Simulation summary

Within HSE06, a Nb substitutional on Si in 4H-silicon carbide (4H polytype, charge -1, spin 1, on the quasi-cubic site of Si, about C3v symmetry, nucleus: Si with 4 C at 1.85 to 1.91 Å, 3.3 Å from the atom with the most spin, mean of 3 alike) (remark: the isotropic part lacks core polarization) is found to have a weakest principal silicon-29 hyperfine coupling of -21.9 MHz, an intermediate-magnitude principal value of the ²⁹Si hyperfine tensor of -22.1 MHz and a largest-magnitude principal value of the ²⁹Si hyperfine tensor of -24.3 MHz.